[HISS] tetragonal Zr2N in I41/amd: D(E) averaged from about 0.2 eV below to about 0.2 eV above EF = 0.316 states/eV per atom
[HSE06 hybrid DFT] rhombohedral Rh4Ga3Ge in R3, at the lattice parameters of Co4Ga3Ge: D(E) averaged from about 0.2 eV below to about 0.2 eV above EF = 0.376 states/eV per atom